Computed values

Q: What does TPSS give for PbFe2HfO6 [R3, No. 146] (remark: doubtful: it includes the strain energy of another functional's geometry)?
A: The enthalpy of formation is -1.86 eV atom⁻¹.

Q: What does DFT-PBEsol give for Na4CaCS [P-6m2, No. 187]?
A: The enthalpy of formation is 0.04 eV atom⁻¹.

Task: estimate the SevenNet-l3i5 (machine-learned potential) result for Pd3Pt2NiSi3 [Pm, No. 6].
Answer: enthalpy of formation -0.69 eV atom⁻¹

Task: estimate the MACE-MPA-0+D3(BJ) (machine-learned potential) result for ordered Sn0.5Si0.5O2 [I41md, No. 109].
Answer: enthalpy of formation -2.29 eV atom⁻¹

Task: estimate the DFT-PBEsol result for InAl3As3Sb [Ima2, No. 46].
Answer: enthalpy of formation -0.27 eV atom⁻¹

Task: estimate the SevenNet-l3i5 (machine-learned potential) result for GaYN2 [Pmc21, No. 26].
Answer: enthalpy of formation -0.92 eV atom⁻¹

Q: What does MACE-MPA-0 (machine-learned potential) give for monoclinic Cr3S4 (remark: not the ground state)?
A: The enthalpy of formation is -0.66 eV atom⁻¹.
As measured, it has a formation enthalpy of -599.2 kJ/mol (brezinaite, 298.15 K).

Task: estimate the MACE-MPA-0 (machine-learned potential) result for CdMnSeTe [I-4m2, No. 119] (remark: not the ground state).
Answer: enthalpy of formation -0.42 eV atom⁻¹

Task: estimate the DFT (LDA) result for Ag4I3Cl [Pm-3m].
Answer: enthalpy of formation -0.39 eV atom⁻¹

Task: estimate the PBE+D3(BJ) result for ordered Sn0.5Si0.5S2 [P-4m2, No. 115].
Answer: enthalpy of formation -0.51 eV atom⁻¹

Q: What does MACE-MPA-0 (machine-learned potential) give for a 2D form of MoZrS4?
A: The enthalpy of formation is -1.02 eV atom⁻¹.

Q: What does PET-MAD-S 1.6 (machine-learned potential) give for AgBS2 [Pmc21, No. 26] (remark: doubtful: it includes the strain energy of another functional's geometry)?
A: The enthalpy of formation is -0.31 eV atom⁻¹.

Task: estimate the LAK result for ordered W0.5Mo0.5S2 [R3m, No. 160] (remark: doubtful: it includes the strain energy of another functional's geometry).
Answer: enthalpy of formation -0.88 eV atom⁻¹

Task: estimate the DFT-PBEsol result for Ga7As6Sb [I-4m2, No. 119].
Answer: enthalpy of formation -0.27 eV atom⁻¹

Q: What does DFT (LDA) give for Ti2Sb [I4/mmm, No. 139] (remark: doubtful: it includes the strain energy of another functional's geometry)?
A: The enthalpy of formation is -0.53 eV atom⁻¹.

Task: estimate the DFT-PBEsol result for GaAl6P7 [R3m, No. 160].
Answer: enthalpy of formation -0.55 eV atom⁻¹

Task: estimate the DFT-PBEsol result for WZrS4 [P-6m2] (remark: doubtful: it includes the strain energy of another functional's geometry).
Answer: enthalpy of formation -1.08 eV atom⁻¹

Task: estimate the DFT-PBE result for Pb6GaBi [R-3m].
Answer: enthalpy of formation 0.06 eV atom⁻¹

Q: What does DFT-PBEsol give for Pt3Ni4Ge3Si [P3m1, No. 156]?
A: The enthalpy of formation is -0.35 eV atom⁻¹.

Task: estimate the DFT (LDA) result for In4Te2SeS [P3m1] (remark: doubtful: it includes the strain energy of another functional's geometry).
Answer: enthalpy of formation -0.40 eV atom⁻¹

Task: estimate the WC result for L12 AgAu3 [Pm-3m].
Answer: enthalpy of formation -0.05 eV atom⁻¹

Task: estimate the MACE-MPA-0 (machine-learned potential) result for Ca2ZrTaO6 [P4/mmm, No. 123].
Answer: enthalpy of formation -3.07 eV atom⁻¹

Q: What does DFT-PBEsol give for niobium phosphide (NbP) [I41md, No. 109]?
A: The enthalpy of formation is -1.11 eV atom⁻¹.

Task: estimate the DFT-PBE result for PdAu3Sn [P3m1, No. 156].
Answer: enthalpy of formation -0.12 eV atom⁻¹

Q: What does PET-OMat-S+D3(BJ) (machine-learned potential) give for GaSbSe2Te [R3m]?
A: The enthalpy of formation is -0.26 eV atom⁻¹.

Q: What does SevenNet-l3i5 (machine-learned potential) give for Ag2BiAsSnS6 [P312]?
A: The enthalpy of formation is -0.15 eV atom⁻¹.

Task: estimate the optB86b-vdW result for ordered Zr0.5Ti0.5 [P-3m1, No. 164].
Answer: enthalpy of formation 0.05 eV atom⁻¹

Q: What does PET-OMat-S (machine-learned potential) give for zinc arsenide (Zn3As2) [Pn-3m, No. 224]?
A: The enthalpy of formation is 0.02 eV atom⁻¹.
When Zn3As2 (tetragonal) is measured, the formation enthalpy is -134.7 kJ/mol, or -0.2792 eV/atom (298 K).

Task: estimate the SevenNet-0 (machine-learned potential) result for ordered In0.625Al0.375P [R3m, No. 160] (R3m-ordered, unlike-pair fraction 25%).
Answer: enthalpy of formation -0.35 eV atom⁻¹

Task: estimate the PBE+U result for La8Ni3MnO17 [C2, No. 5].
Answer: enthalpy of formation -3.09 eV atom⁻¹

Task: estimate the DFT-r2SCAN result for NaLaSn2O6 [Amm2, No. 38] (remark: doubtful: it includes the strain energy of another functional's geometry).
Answer: enthalpy of formation -2.36 eV atom⁻¹

Q: What does DFT-PBEsol give for BiInS2Te [Imm2] (remark: doubtful: it includes the strain energy of another functional's geometry)?
A: The enthalpy of formation is -0.21 eV atom⁻¹.